Simulation summary

monoclinic Rb2Au3Ga2 [No. 14] / r2SCAN / net magnetization: 0.00 μB per atom
monoclinic Y3BiS6 [No. 11] / r2SCAN+rVV10 (remark: no self-trapped carrier was found) / STH binding energy: 0.00 eV
YGe2 [Cmmm] / r2SCAN / net magnetization: 0.00 μB per atom
Pd4InAs [Pnma] / r2SCAN / calculated density: 10.48 g/cm^3 / energy relative to the most stable decomposition products: 48 meV atom⁻¹ / cohesive energy per atom: 4.09 eV atom⁻¹ / D(EF): 0.19 per eV per atom
tetragonal Ag4SnSe5 [No. 87], (001) surface / r2SCAN+rVV10 / surface formation energy: 0.49 J/m^2
cubic ordered BaHf0.5Ti0.5O3 [No. 225] / r2SCAN+rVV10 / shear modulus G: 115 GPa / modulus of elasticity in tension: 285 GPa
rhombohedral Mg2NCl (magnesium nitride chloride) [No. 166] / HSE06 / calculated smallest valence-to-conduction band separation at the same k-point: 3.67 eV / calculated density: 2.92 g/cm^3 / energy relative to the most stable decomposition products: 14 meV atom⁻¹
cubic Co2AuTe4 [No. 227] / r2SCAN+rVV10 / bulk modulus B: 88 GPa
orthorhombic CaO3 [No. 41] / HSE06 / calculated VBM–CBM gap: 4.66 eV
triclinic CuAu2AsO4 [No. 1] / r2SCAN / volume per atom: 14.7 Å3/atom
CdGa2SnAs4 [I-42m], Os on Ga's site / the study of a defect in HSE06 (with r2SCAN+rVV10's lattice and size correction) / depth of the defect donor level from the conduction band edge (HSE06 hybrid functional): 0.02 eV / deepest defect level from the nearest band edge (HSE06): 0.02 eV
Ga36Se35S [P3m1] / HSE06+D3 / E_f: -0.67 eV atom⁻¹
tetragonal La2InTe [No. 123] / r2SCAN / volume per atom: 31.3 Å3/atom
rhombohedral CaMg3(CO3)4 [No. 155] / the study of doping limits (r2SCAN, against HSE06's band edges) / E_CBM − E_pin for n-type doping: 2.41 eV / lowest Fermi level attainable by p-type doping, referenced to the VBM: 0.57 eV
tetragonal In2GeTe [No. 122], (101) surface / r2SCAN+rVV10 (remark: may be polar) / surface formation energy: 0.68 J/m^2
monoclinic ordered CuAlTe1.5Se0.5 [No. 5] / r2SCAN / volume per atom: 25.9 Å3/atom
tetragonal Sc2Tc [No. 139] / PBEsol / bulk modulus B: 82 GPa
orthorhombic SrSbF5 [No. 57], (010) surface / r2SCAN+rVV10 / surface formation energy: 0.40 J/m^2
monoclinic Tl5Cu14Se10 [No. 12] / r2SCAN+rVV10 / shear modulus G: 18 GPa / modulus of elasticity in tension: 49 GPa
CuGaSeS [I212121] / r2SCAN / volume per atom: 20.1 Å3/atom
tetragonal Al8Ge [No. 139] / r2SCAN / calculated density: 3.30 g/cm^3 / energy relative to the most stable decomposition products: 68 meV atom⁻¹ / cohesive energy per atom: 3.56 eV atom⁻¹ / D(EF): 0.37 per eV per atom
orthorhombic NiTeO3 (nickel tellurite) [No. 62] / r2SCAN+U / calculated density: 6.63 g/cm^3 / energy relative to the most stable decomposition products: 44 meV atom⁻¹
cubic ZrCoBi [No. 216], (100) surface, spin-paired calculation / r2SCAN+rVV10 (remark: may be polar) / surface formation energy: 2.13 J/m^2
triclinic Cu3Nb2O8 [No. 2], neutral O vacancy defect / PBEsol / change in net spin moment caused by a single vacancy: 0.05 Bohr magnetons